SrZrGe2O7 (C2), (11-1) surface, ending in O over O, Ge (out of GeO) and Sr and, on the other side, ending in O (out of GeO) over GeO by DFT (r2SCAN) => average surface energy 1.36 J/m², tensile surface stress averaged over both faces and all in-plane directions 2.9 N/m
(011)-oriented orthorhombic magnesium heptaboride surface (Imma, no. 74), terminated by 2 B over MgB2 by DFT (r2SCAN) => change in distance of the outermost B atoms from the slab midplane on relaxation -0.07 Å
L12 ZrIr3 (Pm-3m), (100) surface, ending in 2 Ir over ZrIr by DFT (r2SCAN) => work function Φ 5.0 eV
triclinic NaPr(SeO4)2 (P-1, no. 2), missing Na atom by hybrid DFT (HSE06) (remark: further charges may be stable; 4f levels left out) => E(0/-1) - E_VBM 0.68 eV, E_CBM - E(0/-1) 5.10 eV